Computed values

| Formula | System | Functional | Remark | Result |
|---|---|---|---|---|
| amorphous phase of In-Ga-Zn-O with 2:1:2 cation stoichiometry | In atom (neighbours O at 2.07, 2.11, 2.12, 2.16 and 2.18 Å; nearest metal Zn at 3.00 Å; 5.28 Å from the defect) at an O vacancy holding one H (charge 0; as H on metal; the missing O was bonded to 2 Ga and 1 Zn; nearest metals Ga at 1.7 Å, Zn at 1.9 Å, Ga at 2.3 Å, Zn at 3.0 Å and In at 3.4 Å) | LAK on r²SCAN geometries | a learned potential made the glass; it may ionize in a larger cell; this form is never the stable one in HSE06 | integrated s spin density within the atom's PAW sphere 0.007 electrons; p-projected spin density integrated over the atomic PAW sphere 0.003 electrons; d-projected spin population within the atomic PAW sphere 0.001 electrons |
| In-Ga-O in the amorphous phase (In:Ga at. ratio 2:1) | In atom (neighbours O at 2.07, 2.11 and 2.14 Å; nearest metal Ga at 3.01 Å; 2.21 Å from the defect) with the most spin in its sphere at an O vacancy holding one H (charge 0; as H on metal; the missing O was bonded to 2 In and 2 Ga; nearest metals Ga at 1.9 Å, Ga at 2.1 Å, In at 2.2 Å, In at 2.6 Å and Ga at 3.4 Å) | HSE06 on r²SCAN geometries | a learned potential made the glass; the structure isn't a minimum in HSE06; it may ionize in a larger cell; this form is never the stable one in HSE06 | integrated s spin density within the atom's PAW sphere 0.173 electrons; p-projected spin density integrated over the atomic PAW sphere 0.071 electrons; d-projected spin population within the atomic PAW sphere 0.011 electrons |
| amorphous-phase Ga2O3 | H atom (neighbours Ga at 1.54 Å (which has 3 O); nearest O at 2.86 and 2.87 Å) at an O vacancy holding one H (charge 0; as H on metal; the missing O was bonded to 3 Ga; nearest metals Ga at 1.6 Å, Ga at 1.8 Å, Ga at 2.3 Å, Ga at 3.3 Å and Ga at 3.7 Å) | r2SCAN meta-GGA | a learned potential made the glass; this form is never the stable one in HSE06 | integrated s spin density within the atom's PAW sphere 0.025 electrons |
| In-Zn-O in the amorphous phase (In:Zn at. ratio 1:5) | O atom (neighbours Zn at 1.98 Å (which has 4 O), Zn at 2.03 Å (4 O), In at 2.11 Å (3 O), In at 2.34 Å (5 O); 3.35 Å from the defect) at an O vacancy with one H 2.7 Å away (charge 0; as H on metal; the missing O was bonded to 1 In and 2 Zn; the metals nearest to the vacant site are In at 1.7 Å, Zn at 2.2 Å, Zn at 2.5 Å, Zn at 2.6 Å and Zn at 3.1 Å) | r2SCAN meta-GGA | a learned potential made the glass; this form is never the stable one in HSE06 | integrated s spin density within the atom's PAW sphere 0.002 electrons; p-projected spin density integrated over the atomic PAW sphere 0.051 electrons |
| Ga-Zn-O in the amorphous phase (Ga:Zn at. ratio 1:5) | O atom (neighbours Zn at 1.90 Å (which has 4 O), Zn at 1.96 Å (3 O), Zn at 2.01 Å (4 O); 1.62 Å from the defect) at an O vacancy holding one H (charge 0; as H on metal; the missing O was bonded to 2 Ga and 1 Zn; nearest metals Ga at 1.9 Å, Ga at 2.1 Å, Zn at 2.5 Å, Zn at 2.8 Å and Zn at 2.8 Å) | HSE06 on r²SCAN geometries | a learned potential made the glass; it may ionize in a larger cell; this form is never the stable one in HSE06 | integrated s spin density within the atom's PAW sphere 0.005 electrons; p-projected spin density integrated over the atomic PAW sphere 0.073 electrons |
| amorphous phase of In-Ga-Zn-O with 5:1:3 cation stoichiometry | In atom (neighbours O at 2.03, 2.12, 2.20, 2.22 and 2.25 Å; nearest metal Zn at 3.14 Å; 2.03 Å from the defect) at an O vacancy with one H 2.4 Å away (charge 0; as H on metal; the missing O was bonded to 2 In, 1 Ga and 1 Zn; the metals nearest to the vacant site are In at 2.0 Å, In at 2.0 Å, In at 2.6 Å, In at 3.3 Å and Ga at 3.5 Å) | LAK on r²SCAN geometries | a learned potential made the glass; the structure isn't a minimum in HSE06; it may ionize in a larger cell; this form is never the stable one in HSE06 | integrated s spin density within the atom's PAW sphere 0.032 electrons; p-projected spin density integrated over the atomic PAW sphere 0.028 electrons; d-projected spin population within the atomic PAW sphere 0.009 electrons |
| In-Zn-O in the amorphous phase (In:Zn at. ratio 5:1) | In atom (neighbours O at 2.03, 2.04, 2.11, 2.24 and 2.44 Å; nearest metal In at 3.00 Å; 3.77 Å from the defect) at an O vacancy holding one H (charge 0; as H on metal; the missing O was bonded to 4 In; nearest metals In at 1.8 Å, In at 2.4 Å, In at 2.7 Å, In at 2.7 Å and Zn at 3.4 Å) | HSE06 on r²SCAN geometries | a learned potential made the glass; it may ionize in a larger cell; this form is never the stable one in HSE06 | integrated s spin density within the atom's PAW sphere 0.003 electrons; p-projected spin density integrated over the atomic PAW sphere 0.006 electrons; d-projected spin population within the atomic PAW sphere 0.009 electrons |
| Ga-Zn-O in the amorphous phase (Ga:Zn at. ratio 1:2) | Zn atom (neighbours O at 1.88, 1.90 and 1.92 Å; nearest metal Ga at 3.08 Å; 2.07 Å from the defect) at an O vacancy with one H 2.1 Å away (charge 0; as H on metal; the missing O was bonded to 1 Ga and 3 Zn; the metals nearest to the vacant site are Ga at 1.7 Å, Zn at 2.1 Å, Zn at 2.4 Å, Zn at 2.4 Å and Zn at 3.3 Å) | r2SCAN meta-GGA | a learned potential made the glass; it may ionize in a larger cell; this form is never the stable one in HSE06 | integrated s spin density within the atom's PAW sphere 0.002 electrons; p-projected spin density integrated over the atomic PAW sphere 0.004 electrons; d-projected spin population within the atomic PAW sphere 0.011 electrons |
| amorphous phase of In-Ga-Zn-O with 2:3:1 cation stoichiometry | O atom (neighbours In at 2.06 Å (which has 4 O), In at 2.18 Å (5 O), In at 2.20 Å (6 O); 3.26 Å from the defect) at an O vacancy holding one H (charge 0; as H on metal; the missing O was bonded to 2 In and 2 Ga; nearest metals Ga at 2.0 Å, Ga at 2.0 Å, In at 2.5 Å, In at 2.5 Å and In at 3.5 Å) | HSE06 on r²SCAN geometries | a learned potential made the glass; this form is never the stable one in HSE06 | integrated s spin density within the atom's PAW sphere 0.006 electrons; p-projected spin density integrated over the atomic PAW sphere 0.045 electrons |
| amorphous InGaZnO4 | H atom (neighbours Zn at 1.65 Å (which has 3 O), Ga at 1.73 Å (3 O); nearest O at 2.48 and 2.84 Å) at an O vacancy holding one H (charge 0; as H on metal; the missing O was bonded to 2 Ga and 1 Zn; nearest metals Ga at 1.7 Å, Ga at 1.8 Å, Zn at 2.0 Å, Zn at 3.8 Å and In at 3.8 Å) | LAK on r²SCAN geometries | a learned potential made the glass; it may ionize in a larger cell; this form is never the stable one in HSE06 | integrated s spin density within the atom's PAW sphere 0.060 electrons |
| amorphous phase of In-Ga-Zn-O with 1:1:4 cation stoichiometry | O atom (neighbours Ga at 1.85 Å (which has 4 O), Zn at 1.94 Å (4 O), In at 2.05 Å (2 O); 3.57 Å from the defect) at an O vacancy holding one H (charge 0; as H on metal; the missing O was bonded to 1 In and 2 Zn; nearest metals Zn at 1.8 Å, Zn at 1.9 Å, In at 2.5 Å, Zn at 2.8 Å and In at 3.0 Å) | LAK on r²SCAN geometries | a learned potential made the glass; this form is never the stable one in HSE06 | integrated s spin density within the atom's PAW sphere 0.005 electrons; p-projected spin density integrated over the atomic PAW sphere 0.098 electrons |
| Ga-Zn-O in the amorphous phase (Ga:Zn at. ratio 2:1) | Ga atom (neighbours O at 1.82, 1.86, 1.90 and 1.94 Å; nearest metal Ga at 3.13 Å; 3.87 Å from the defect) at an O vacancy holding one H (charge 0; as H on metal; the missing O was bonded to 2 Ga and 2 Zn; nearest metals Ga at 1.8 Å, Ga at 2.0 Å, Zn at 2.1 Å, Zn at 2.7 Å and Zn at 2.8 Å) | r2SCAN meta-GGA | a learned potential made the glass; this form is never the stable one in HSE06 | integrated s spin density within the atom's PAW sphere 0.011 electrons; p-projected spin density integrated over the atomic PAW sphere 0.006 electrons; d-projected spin population within the atomic PAW sphere 0.000 electrons |
| amorphous In-Ga oxide (In:Ga = 1:5) | O atom (neighbours Ga at 1.89 Å (which has 3 O), Ga at 1.90 Å (4 O), Ga at 1.92 Å (4 O); 2.17 Å from the defect) at an O vacancy holding one H (charge 0; as H on metal; the missing O was bonded to 1 In and 2 Ga; nearest metals Ga at 1.7 Å, In at 1.9 Å, Ga at 2.3 Å, Ga at 3.3 Å and In at 3.4 Å) | r2SCAN meta-GGA | a learned potential made the glass; this form is never the stable one in HSE06 | integrated s spin density within the atom's PAW sphere 0.009 electrons; p-projected spin density integrated over the atomic PAW sphere 0.045 electrons |
| amorphous Ga-Zn oxide (Ga:Zn = 5:1) | Ga atom (neighbours O at 1.80, 1.83, 1.88 and 1.89 Å; nearest metal Ga at 3.07 Å; 4.41 Å from the defect) at an O vacancy with one H 2.3 Å away (charge 0; as H on metal; the missing O was bonded to 3 Ga; the metals nearest to the vacant site are Ga at 1.6 Å, Ga at 1.7 Å, Ga at 1.9 Å, Zn at 3.2 Å and Ga at 3.3 Å) | HSE06 on r²SCAN geometries | a learned potential made the glass; this form is never the stable one in HSE06 | integrated s spin density within the atom's PAW sphere 0.010 electrons; p-projected spin density integrated over the atomic PAW sphere 0.011 electrons; d-projected spin population within the atomic PAW sphere 0.002 electrons |
| amorphous In-Ga-Zn oxide (In:Ga:Zn = 1:1:2) | Zn atom (neighbours O at 1.87, 1.90 and 2.05 Å; nearest metal In at 2.78 Å; 2.41 Å from the defect) at an O vacancy holding one H (charge 0; as H on metal; the missing O was bonded to 1 In, 1 Ga and 2 Zn; nearest metals In at 1.6 Å, Zn at 2.3 Å, Zn at 2.4 Å, Ga at 2.4 Å and Ga at 3.5 Å) | LAK on r²SCAN geometries | a learned potential made the glass; this form is never the stable one in HSE06 | integrated s spin density within the atom's PAW sphere 0.021 electrons; p-projected spin density integrated over the atomic PAW sphere 0.039 electrons; d-projected spin population within the atomic PAW sphere 0.020 electrons |
| amorphous phase of In-Ga-Zn-O with 5:1:6 cation stoichiometry | H atom (neighbours Zn at 1.73 Å (which has 3 O), In at 2.06 Å (5 O); nearest O at 2.51 and 2.67 Å) at an O vacancy holding one H (charge 0; as H on metal; the missing O was bonded to 2 In and 2 Zn; nearest metals Zn at 1.9 Å, In at 2.0 Å, In at 2.0 Å, Zn at 2.3 Å and Zn at 3.1 Å) | LAK on r²SCAN geometries | a learned potential made the glass; it may ionize in a larger cell; this form is never the stable one in HSE06 | integrated s spin density within the atom's PAW sphere 0.023 electrons |
| amorphous phase of In-Ga-Zn-O with 3:1:1 cation stoichiometry | Ga atom (neighbours O at 1.86, 1.87, 1.88 and 1.89 Å; nearest metal Ga at 2.98 Å; 3.97 Å from the defect) at an O vacancy with one H 3.0 Å away (charge 0; as H on metal; the missing O was bonded to 2 In, 1 Ga and 1 Zn; the metals nearest to the vacant site are In at 2.0 Å, In at 2.1 Å, In at 2.5 Å, Zn at 2.6 Å and Ga at 3.2 Å) | r2SCAN meta-GGA | a learned potential made the glass; this form is never the stable one in HSE06 | integrated s spin density within the atom's PAW sphere 0.003 electrons; p-projected spin density integrated over the atomic PAW sphere 0.004 electrons; d-projected spin population within the atomic PAW sphere 0.002 electrons |
| amorphous phase of In-Ga-Zn-O with 1:3:6 cation stoichiometry | O atom (neighbours Zn at 1.85 Å (which has 3 O), Zn at 1.98 Å (5 O), In at 2.17 Å (4 O); 2.78 Å from the defect) at an O vacancy holding one H (charge 0; as H on metal; the missing O was bonded to 1 In, 1 Ga and 2 Zn; nearest metals Ga at 1.9 Å, Zn at 2.0 Å, Zn at 2.3 Å, In at 2.8 Å and Ga at 3.6 Å) | LAK on r²SCAN geometries | a learned potential made the glass; it may ionize in a larger cell; this form is never the stable one in HSE06 | integrated s spin density within the atom's PAW sphere 0.008 electrons; p-projected spin density integrated over the atomic PAW sphere 0.057 electrons |
| amorphous phase of In-Ga-Zn-O with 4:2:3 cation stoichiometry | H atom (neighbours In at 2.08 Å (which has 4 O), In at 2.13 Å (5 O), In at 2.15 Å (5 O); nearest O at 2.58 and 2.73 Å) at an O vacancy holding one H (charge 0; as H on metal; the missing O was bonded to 3 In; nearest metals In at 2.0 Å, In at 2.0 Å, In at 2.3 Å, Zn at 2.8 Å and Zn at 3.0 Å) | r2SCAN meta-GGA | a learned potential made the glass; it may ionize in a larger cell; this form is never the stable one in HSE06 | integrated s spin density within the atom's PAW sphere 0.037 electrons |
| amorphous phase of In-Ga-Zn-O with 1:4:1 cation stoichiometry | In atom (neighbours O at 2.08, 2.11, 2.12, 2.16 and 2.16 Å; nearest metal Ga at 3.10 Å; 5.75 Å from the defect) at an O vacancy holding one H (charge 0; as H on metal; the missing O was bonded to 1 In, 1 Ga and 1 Zn; nearest metals In at 1.9 Å, Ga at 1.9 Å, Zn at 2.3 Å, Ga at 3.5 Å and Ga at 3.7 Å) | LAK on r²SCAN geometries | a learned potential made the glass; it may ionize in a larger cell; this form is never the stable one in HSE06 | integrated s spin density within the atom's PAW sphere 0.010 electrons; p-projected spin density integrated over the atomic PAW sphere 0.002 electrons; d-projected spin population within the atomic PAW sphere 0.000 electrons |
| amorphous In-Ga oxide (In:Ga = 1:2) | In atom (neighbours O at 2.07, 2.07, 2.11, 2.12 and 2.42 Å; nearest metal Ga at 3.16 Å; 4.35 Å from the defect) at an O vacancy with one H 2.4 Å away (charge 0; as H on metal; the missing O was bonded to 2 In and 1 Ga; the metals nearest to the vacant site are Ga at 1.7 Å, In at 2.0 Å, In at 2.6 Å, In at 3.1 Å and Ga at 3.5 Å) | LAK on r²SCAN geometries | a learned potential made the glass; this form is never the stable one in HSE06 | integrated s spin density within the atom's PAW sphere 0.002 electrons; p-projected spin density integrated over the atomic PAW sphere 0.001 electrons; d-projected spin population within the atomic PAW sphere 0.000 electrons |
| In-Ga-O in the amorphous phase (In:Ga at. ratio 3:1) | O atom (neighbours Ga at 1.87 Å (which has 5 O), In at 2.23 Å (6 O), In at 2.27 Å (6 O), In at 2.53 Å (4 O); 2.65 Å from the defect) at an O vacancy holding one H (charge 0; as H on metal; the missing O was bonded to 2 In and 1 Ga; nearest metals In at 2.0 Å, Ga at 2.2 Å, Ga at 2.9 Å, In at 3.3 Å and In at 3.6 Å) | HSE06 on r²SCAN geometries | a learned potential made the glass; it may ionize in a larger cell; this form is never the stable one in HSE06 | integrated s spin density within the atom's PAW sphere 0.009 electrons; p-projected spin density integrated over the atomic PAW sphere 0.042 electrons |
| Ga-Zn-O in the amorphous phase (Ga:Zn at. ratio 1:1) | Ga atom (neighbours O at 1.86, 1.86 and 1.89 Å; H at 1.69 Å; nearest metal Zn at 2.82 Å; 1.69 Å from the defect) at an O vacancy holding one H (charge 0; as H on metal; the missing O was bonded to 1 Ga and 2 Zn; nearest metals Ga at 1.7 Å, Zn at 2.0 Å, Zn at 2.1 Å, Ga at 2.9 Å and Zn at 3.3 Å) | HSE06 on r²SCAN geometries | a learned potential made the glass; it may ionize in a larger cell; this form is never the stable one in HSE06 | integrated s spin density within the atom's PAW sphere 0.004 electrons; p-projected spin density integrated over the atomic PAW sphere 0.015 electrons; d-projected spin population within the atomic PAW sphere 0.011 electrons |
| amorphous phase of In-Ga-Zn-O with 3:2:1 cation stoichiometry | Zn atom (neighbours O at 1.86, 1.89 and 1.97 Å; nearest metal In at 3.06 Å; 2.17 Å from the defect) at an O vacancy with one H 3.4 Å away (charge 0; as H on metal; the missing O was bonded to 2 In and 2 Ga; the metals nearest to the vacant site are Ga at 1.9 Å, In at 2.0 Å, Zn at 2.2 Å, Ga at 2.9 Å and Zn at 3.7 Å) | HSE06 on r²SCAN geometries | a learned potential made the glass; this form is never the stable one in HSE06 | integrated s spin density within the atom's PAW sphere 0.006 electrons; p-projected spin density integrated over the atomic PAW sphere 0.009 electrons; d-projected spin population within the atomic PAW sphere 0.004 electrons |